Computed values

compound & space group & system & theory & remark & result & experimental value \\
\hline
CsKSr2Mg8Al6Si2N16 & P2/m & - & DFT-HSE06 & - & theoretical smallest direct band-gap energy Eg,dir 4.11 eV & - \\
trigonal Cu6PtTe6 & P-31m & - & r2SCAN+rVV10 & - & formation enthalpy -0.05 eV/atom & - \\
RbAlSi & P4/nmm & - & DFT-r2SCAN & - & formation enthalpy -0.12 eV/atom & - \\
tetragonal Co2Pt3 & I4/mmm & neutral v_Pt, platinum-rich environment & DFT-r2SCAN & - & defect formation energy 1.66 eV & - \\
WO2F2 & Cmcm & (001) surface & r2SCAN+rVV10 & - & E_vac − E_VBM 9.08 eV & - \\
tetragonal diiron nickel tetraoxide & I-42d & - & DFT-r2SCAN & - & ρ 5.44 g cm⁻³; energy relative to the most stable decomposition products -46 meV atom⁻¹; E_coh 5.19 eV/atom & NiFe2O4 (inverse spinel, Fd-3m): density 5.33 g/cm³ (powder) \\
tetragonal AlAs5In4 & I-4m2 & - & DFT-HSE06 & - & V/N 27.3 Å^3/atom & - \\
monoclinic GaGePt2 & P21/m & - & DFT-r2SCAN & - & V/N 16.2 Å^3/atom & - \\
monoclinic AsIrNiSe3 & Pc & (100)-oriented surface & DFT-r2SCAN & may be polar & E_surf 0.77 J m⁻² & - \\
Th5Be4Ga2Si5 & P-3m1 & - & DFT-r2SCAN & - & magnetization M 0.00 μ_B/atom & - \\
cubic Al3Pa & Pm-3m & (111)-oriented surface & RPBE & - & oxygen adsorption energy calculated with the RPBE functional -2.16 eV & - \\
tetragonal Hf2Ru4SiSn & P4/mmm & (111)-oriented surface & DFT-r2SCAN & - & work function Φ 3.75 eV & - \\
hexagonal GaHf4N2Sn2 & P-6m2 & - & DFT-r2SCAN & - & V/N 17.2 Å^3/atom & - \\
monoclinic CuO4V & C2/c & - & r2SCAN+U & - & bulk modulus K 43 GPa & - \\
BaPbTi2O6 & I4mm & (100) surface & DFT-r2SCAN & - & E_surf 1.14 J m⁻² & - \\
rhombohedral Fe2Sn & R-3m & - & DFT-r2SCAN & - & formation enthalpy 0.07 eV/atom & - \\
Rb4Fe16GeAsTe14 & Cm & - & DFT-r2SCAN & the magnetic order is undecided & largest atom-resolved magnetic moment 3.20 Bohr magnetons; magnetisation μ0M 0.01 T; absolute DOS spin polarization at EF 26 %; min(E_non-FM) − EFM -123 meV per magnetic atom & - \\
Y11ThTa3TcO28 & P1 & - & DFT-HSE06 & - & theoretical bandgap energy 3.67 eV & - \\
orthorhombic GaN2Sc & Pna21 & - & DFT-r2SCAN & - & optical dielectric constant calculated with r2SCAN 5.87 & - \\
CaRh3Ge2 & Imma & - & DFT-r2SCAN & - & bulk modulus K 148 GPa & - \\
monoclinic Hf20N40Zn19 & Cm & (010)-oriented surface & DFT-r2SCAN & - & work function Φ 4.58 eV & - \\
monoclinic As2Co2Ge4Pt & P21/c & - & DFT-r2SCAN & - & V/N 16.0 Å^3/atom & - \\
trigonal C12GeSi11 & P31m & B_C & r2SCAN+rVV10, against HSE06's band edges & - & defect acceptor level above the valence band edge 0.61 eV; deepest defect transition level, from the nearer of the VBM and CBM 0.61 eV & - \\
Rb5Ce2GdS8 & C2/m & (20-1) surface & r2SCAN+rVV10 & - & E_surf 0.42 J m⁻² & - \\